Task: estimate the r²SCAN+rVV10 result for a C atom (bonded to 2 H, N and C; one of 2 alike) of intact adsorbed HNEt2 on HfO₂(1̄11) (monoclinic, hydroxylated, 2.3 terminal OH nm⁻² + 2.3 bridging OH nm⁻²) (adsorbed at a surface density of 0.76 × 10¹⁴ per cm²).
Answer: shortest C-H bond distance 1.09 Å, longest C–H bond length 1.10 Å, bond distance R(C–N) 1.49 Å, C-C bond distance 1.52 Å and vertical distance above the highest heavy atom of the adsorbate-free surface 1.5 Å

Q: What does r²SCAN give for an added fluorine atom in amorphous WSi₂ (in one simulation cell, at the energetically most favorable site, 1.65, 2.71 and 2.72 Å from neighboring Si atoms) (remark: a most stable site has a host atom moved to another place, and a lower one may have been missed; a learned potential made the glass)?
A: The Bader charge on F is -0.91 e, the F partial volume (approx.) is 8.9 Å^3 and the maximum host-atom displacement (Si atom) is 2.62 Å.

Q: What does DD-PBE0 on HSE06 geometries give for a pair made of N incorporated on the O sublattice and Si incorporated on the Y sublattice (N_O–Si_Y) in C-type yttrium oxide (charge +3, spin 1/2, on the Y site with 6 O at a mean 2.28 Å, about C1 symmetry, nucleus: Y with 6 O at 2.17 to 2.66 Å, 3.48 Å from the atom with the most spin) (remark: the isotropic part lacks core polarization)?
A: The ⁸⁹Y isotropic hyperfine coupling constant is -4.22 MHz and the anisotropic ⁸⁹Y hyperfine parameter b (A∥ = a + 2b) is -0.80 MHz.

Q: What does harmonic transition-state theory on RPBE//rev-vdW-DF2 give for N₂H₄(ads) → NH₂NH(ads) + H(ads) on Rh(211) at a CH₂CHCH₂ precoverage of 2.8 nm⁻² (slab cell with a surface area of 1.07 nm²)?
A: The log10 k_fwd (s⁻¹) at 200 °C is 6.8, the log10 k_fwd (s⁻¹) at 300 °C is 7.9 and the log10 k_fwd (s⁻¹) at 400 °C is 8.7.

Task: estimate the r²SCAN result for an O atom (bonded to 2 In and 1 Zn; 3.30 Å from the defect) at interstitial H (charge +1; as a hydroxyl; nearest metals Zn at 2.4 Å, In at 2.6 Å, In at 2.7 Å, In at 2.7 Å and Zn at 3.0 Å) in amorphous In-Zn oxide (In:Zn = 2:1) (remark: such values missed their lab check; a learned potential made the glass; includes a lasting rearrangement of the glass; the sign means little, as η is near 1).
Answer: C_Q (e²qQ/h) of ¹⁷O 4.05 MHz and EFG tensor asymmetry 0.91

Task: estimate the r²SCAN result for an In atom (bonded to 6 O; 3.50 Å from the defect) at interstitial H (charge +1; as a hydroxyl; nearest metals In at 2.4 Å, In at 2.4 Å, In at 2.5 Å, In at 2.7 Å and In at 3.5 Å) in non-crystalline In₂O₃ (remark: such values missed their lab check, which had only other elements; a learned potential made the glass; the structure isn't a minimum in HSE06).
Answer: C_Q(¹¹⁵In) -103 MHz and EFG tensor asymmetry 0.59

Task: estimate the DD-r²SCAN result for Si on Al's site next to a vacancy of N in wurtzite AlN in P63mc (net spin 0 μB at charge -2 and 1 μB at charge -3) (remark: one charge is never the lowest (negative U)).
Answer: mass-weighted lattice relaxation ΔQ between the -2 and -3 charge states 3.91 amu^½ Å and peak atomic displacement for the -2/-3 charge-state pair 0.71 Å

Q: What does PBEsol + defect scattering theory give for a pair made of interstitial N and the Al vacancy (Nᵢ–V_Al) in cubic PdAl in P2₁3 (remark: not checked against measurements; another form may be the real one)?
A: The specific residual resistivity (dilute limit) is 56.7 μΩ cm per at.%.